Calculated properties

compound  symmetry  case  functional  remark  result
Ba5(PO4)3Br  P63/m  -  r2SCAN  -  distance to the next valence band 0.00 eV
CaFe2Sb2(PO4)6  R-3  -  r2SCAN+U  -  distance to the next valence band of its spin 0.00 eV
Mg6NiBi2  P-62m  -  r2SCAN  -  resistivity times mean free path along worst axis 428 ×10⁻¹⁶ Ω m²
SrGdCuTe3  Cmcm  155Gd Mössbauer resonance  r2SCAN+rVV10  -  isomer shift against a source in SmPd3 (Gd) 0.57 mm/s; quadrupole coupling (Gd) -0.47 mm/s; field gradient Vzz (Gd) -1.07 ×10²¹ V/m²; field gradient's asymmetry (Gd) 0.48
Zn2InTaN4  Pmn21  -  HSE06  -  theoretical least direct gap 3.16 eV; theoretical band gap with spin-orbit coupling 2.95 eV; theoretical least direct gap with spin-orbit coupling 3.16 eV
YPd3Au3  R-3  -  r2SCAN  -  interband ε2 (0.5 eV) 108; interband ε2 (0.75 eV) 42; interband ε2 (1 eV) 27; interband ε2 (1.25 eV) 24; interband ε2 (1.5 eV) 24; interband ε2 (2 eV) 18
TbBO3 (terbium borate)  Ama2  -  HSE06  4f levels left out  theoretical band gap 6.24 eV
Sr3Ga8  Immm  -  r2SCAN  -  interband ε2 (0.5 eV) 41; interband ε2 (0.75 eV) 34; interband ε2 (1 eV) 20; interband ε2 (1.25 eV) 15; interband ε2 (1.5 eV) 20; interband ε2 (2 eV) 22
Nb3CoAl2C  Fd-3m  -  r2SCAN  -  formation energy -0.59 eV per atom
Ti2PdGe2  C2/m  -  HSE06  -  theoretical band gap 0.00 eV
Ga2Sn3  R-3c  -  r2SCAN  -  interband ε2 (3 eV) 10; interband ε2 (5 eV) 2.5
La2ZnMnO6  R-3  -  r2SCAN with spin–orbit coupling  -  magnetic anisotropy constant 0.016 MJ/m³; magnetic anisotropy energy 0.012 meV per magnetic atom
Ba2PtZrO6  Fm-3m  -  HSE06  -  theoretical least direct gap 3.32 eV; theoretical band gap with spin-orbit coupling 3.20 eV; theoretical least direct gap with spin-orbit coupling 3.23 eV
Na3AmI6  C2  -  r2SCAN+rVV10 shifted to the HSE06 gap  -  refractive index at 589 nm (at 53° from c) 1.62; refractive index at 589 nm (at 18° from b) 2.00; refractive index at 589 nm (at 29° from a) 2.04
KNaMnO2  Cccm  -  HSE06  -  theoretical band gap 2.65 eV
KCuCoSe3  P21/m  -  r2SCAN  -  interband ε2 (0.5 eV) 15; interband ε2 (0.75 eV) 9.9; interband ε2 (1 eV) 4.0; interband ε2 (1.25 eV) 5.7; interband ε2 (1.5 eV) 5.8; interband ε2 (2 eV) 12
TiNbSi2P2  P4mm  -  r2SCAN  -  quadrupole coupling size (Nb) 24.7 MHz; highest NQR line (Nb) 4.12 MHz; field gradient Vzz (Si) -3.52 ×10²¹ V/m²; field gradient's asymmetry (Si) 0.12
Sr2RhTeO6  C2/m  -  r2SCAN  -  bulk modulus 123 GPa
BaNiPdGa  R3m  -  r2SCAN  -  permittivity at 633 nm (ε1) -4.0; permittivity at 633 nm (ε2) 12
ScGa3Al2  Cmmm  -  r2SCAN  -  volume 16.8 Å³ per atom
MgPd14Cu  Amm2  -  r2SCAN  -  resistivity times mean free path along worst axis 12.4 ×10⁻¹⁶ Ω m²; spin polarisation of current 9 %
Cs3AlP2  P21/c  -  HSE06  -  theoretical least direct gap 1.83 eV; theoretical band gap with spin-orbit coupling 1.81 eV
Ag6Zn2Al3  R-3m  -  r2SCAN  -  formation energy -0.01 eV per atom
FeAl3 (iron trialuminide)  Cmcm  -  r2SCAN  -  states at the Fermi level 0.34 per eV per atom
YIrF6  R-3  -  r2SCAN  -  theoretical band gap 2.85 eV
LaMgCu2Zn  I-4m2  -  r2SCAN  -  states at the Fermi level per eV per atom of its element (La 5d) 1.25; states at the Fermi level per eV per atom of its element (La 4f) 0.14; states at the Fermi level per eV per atom of its element (Cu 3d) 0.089; states at the Fermi level per eV per atom of its element (Zn 3d) 0.007
NbHTeS  R3m  -  r2SCAN+rVV10  -  nearest neighbours (Nb–H) 2.00 Å; nearest neighbours (Nb–S) 2.53 Å; nearest neighbours (H–Te) 2.73 Å
C3H10ClN3S  P-1  -  r2SCAN+rVV10  -  gap slope with pressure 1.3 meV/GPa; theoretical gap slope with log volume -0.02 eV; theoretical least direct gap slope with log volume 0.12 eV; hydrostatic bulk modulus 17.9 GPa
Hf2ZrSn  P4/mmm  -  r2SCAN  -  interband ε2 (3 eV) 15; interband ε2 (5 eV) 9.4
Ca3AuSn3Bi2  P-62m  -  r2SCAN+rVV10  -  interband ε2 (3 eV) 11; interband ε2 (5 eV) 8.0
SrPd  Cmcm  -  r2SCAN  -  width of hyperbolic range 0.00 eV; mean interband ε2 from 800 to 2500 nm 27
V3MoRh4  Pmma  -  r2SCAN  -  states at the Fermi level per eV per atom of its element (V 3d) 1.30; states at the Fermi level per eV per atom of its element (Mo 4d) 0.86; states at the Fermi level per eV per atom of its element (Rh 4d) 0.44